DFT results

crystal	symmetry	method	remark	energy of mixing from Sc4AsS3 and Al4AsS3 in the I4/mmm structure [meV/atom]
ScAl3AsS3	Immm	LDA	doubtful: the cell and its end members may not have kept one structure	101.0